compound & symmetry & system & method & result \\
\hline
AgC2N3 & Pnma & -2% uniaxial strain along [001] & r2SCAN & energy relative to the unstrained cell 0.251 meV/atom; uniaxial stress, positive in tension -0.234 GPa \\
FeIn2RuSc2 & Amm2, #38 & +3.6% uniaxial strain along [100] & SOGGA & energy relative to the unstrained cell 11.25 meV/atom; uniaxial stress, positive in tension 5.911 GPa \\
CdGe4Te5 & I4/mmm, #139 & - & PET-OMat-S (machine-learned potential) & energy of formation -0.12 eV/atom \\
Ta3MoW4 & Cmmm & - & PBEsol & density of states within about 0.2 eV of the Fermi level 0.471 states/eV per atom \\